First-principles data

r2SCAN+rVV10 predicts that a Cl atom (bonded to Sn; accepting 2 H bonds from O; one of 2 alike) of intact adsorbed SnCl2 on hydroxylated α-Al2O3(0001), with 15.3 bridging OH per nm² (coverage 0.73 per nm²) has a bond length d(Cl-Sn) of 2.60 Å, a minimum H-to-acceptor distance in H-bonds accepted from oxygen donors of 2.23 Å and a height above the topmost non-hydrogen atom of the adsorbate-free surface of 2.7 Å.